DFT results

## In2AsSb [P4/nmm, #129], (101) facet, 8.5 Å film
r2SCAN results
WF: 4.12 eV

## Co2PtNi4 [Imm2, #44], (010) facet, 3.5 Å film
r2SCAN results
remark: doubtful: it includes the strain energy of another functional's geometry
specific surface energy: 2.32 J/m^2

## Al5Sb3Te3 [Pmm2, #25], V_Sb^× defect (site 2 of 2), 44-atom cell
r2SCAN results
total magnetization of the cell: 1 μ_B
maximum site-projected spin moment: 0.249 μ_B

## Co2PdPtNi5 [Cm, #8]
SevenNet-0 (machine-learned potential) results
polycrystalline shear wave velocity: 2.438 km s⁻¹
θD^el: 358.2 K

## Ru5Ni2 [R-3m, #166], (11-20) facet, 5.3 Å film
r2SCAN results
WF: 4.56 eV

## ZnGa2SnN4 [Pmm2, #25]
GAM results
atomic volume: 13.3 Å^3/atom

## NbW2MoCo8 [P3m1], neutral Mo-on-W antisite (next to 12 Co, 1 Mo and 3 W), 36-atom cell
rev-vdW-DF2 results
DOS within ~0.4 eV of EF: 1.524 states/eV per atom

## MnPd4Pt [C2/m, #12]
PBEsol+DMFT results
remark: not the ground state
maximum dynamically screened moment of a d shell in the paramagnetic state: 4.132 μ_B
largest instantaneous d-shell moment m_inst: 4.205 μ_B

## Cs2HfCl4Br2 [C2/m, #12], (100) facet, 12.7 Å film
HSE06 results
⟨dNN⟩: 2.746 angstrom
geometric slab thickness excluding atomic radii: 10.91 angstrom
shortest interatomic distance d_min: 2.444 angstrom

## ScHfNi [Pnma], (001) surface, 3.8 Å film
HSE06 results
DOS within ~0.2 eV of EF: 0.959 states/eV per atom

## MnSn4Te5 [I4]
PBEsol+DMFT results
maximum dynamically screened moment of a d shell in the paramagnetic state: 4.821 μ_B
largest instantaneous d-shell moment m_inst: 4.841 μ_B

## PdPtF8 [Imm2, #44]
LDA results
remark: doubtful: it relaxed to a cell whose proportions differ from the given one's by over 8%
heat of formation: -1.43 eV atom⁻¹